Calculated properties

InZnSiN3 in Cc (+2.4% biaxial strain in the (001) plane) was studied in MACE-MPA-0 (machine-learned potential), where its E_strain equals 13.08 meV per atom and its average in-plane stress (tensile positive) equals 6.780 GPa. wurtzite GaAs in P63mc (+3.6% uniaxial strain along [11-20], other dimensions held) was studied in Tersoff (force field), where its E_strain equals 10.65 meV per atom and its uniaxial normal stress (compression negative) equals 4.049 GPa. monoclinic PdPt3Si4 in No. 6 (-2.4% biaxial strain in the (001) plane, other dimensions held) was studied in DFT-PBE (remark: doubtful), where its E_strain equals 21.89 meV per atom. Within DFT (LDA), trigonal As2Ge2Te5 in No. 164 (-2% biaxial strain in the (0001) plane) is found to have an E_strain of 6.775 meV per atom and an average in-plane stress (tensile positive) of -2.096 GPa. Within MACE-MPA-0 (machine-learned potential), Mn6InGaN2 in P4/mmm (-4.5% biaxial strain in the (001) plane) is found to have an E_strain of 40.36 meV per atom and an average in-plane stress (tensile positive) of -14.00 GPa. Within DFT-r2SCAN, tetragonal Al2AsP in No. 115 (-1.5% uniaxial strain along [110], other dimensions held) is found to have an E_strain of 2.017 meV per atom and a uniaxial normal stress (compression negative) of -1.928 GPa. Within DFT-PBE, ScBi2TiO6 in R3 (-1.5% biaxial strain in the (0001) plane) is found to have an E_strain of 5.005 meV per atom and an average in-plane stress (tensile positive) of -3.559 GPa. trigonal Al2AsGaSb2 in No. 156 (-2.25% biaxial strain in the (0001) plane, other dimensions held) was studied in DFT (LDA), where its E_strain equals 13.13 meV per atom and its average in-plane stress (tensile positive) equals -3.778 GPa. monoclinic Nb2O8TiV in No. 8 (+1.5% uniaxial strain along [001]) was studied in CHGNet 0.3.0 (machine-learned potential), where its E_strain equals 0.879 meV per atom and its uniaxial normal stress (compression negative) equals 1.360 GPa. rhombohedral BaO3Ti in No. 160 (+2% uniaxial strain along [0001], other dimensions held) was studied in rigid-ion Morse (force field) (remark: doubtful), where its E_strain equals 5.206 meV per atom and its uniaxial normal stress (compression negative) equals 6.397 GPa. Within DFT-r2SCAN, thiogallate-type Al2CdS4 (-1.2% biaxial strain in the (110) plane) is found to have an E_strain of 1.969 meV per atom and an average in-plane stress (tensile positive) of -1.069 GPa. orthorhombic AlGa2N3 in No. 36 (-2.4% biaxial strain in the (001) plane) was studied in MACE-MPA-0 (machine-learned potential), where its E_strain equals 17.41 meV per atom and its average in-plane stress (tensile positive) equals -10.78 GPa.